An In atom (with a share of the trapped electrons; neighbours O at 2.10, 2.31 and 2.43 Å; nearest metal Zn at 2.64 Å; 2.85 Å from the defect) at interstitial H (charge -1; as a hydroxyl; nearest metals Ga at 2.3 Å, Ga at 2.5 Å, Zn at 2.8 Å, In at 2.9 Å and In at 3.0 Å) in amorphous InGaZnO$_4$ (a-InGaZnO$_4$) was studied in r2SCAN ΔSCF (remark: not checked against measurements; a learned potential made the glass; it may ionize in a larger cell; metals trap two of the electrons, and in HSE06 such forms are almost never as stable as charge +1; includes a lasting rearrangement of the glass; without the cell's charged background, about 0.2 eV higher per unit of positive charge), where its In 3d binding energy relative to the average for indium in the defect-free film equals -0.45 eV.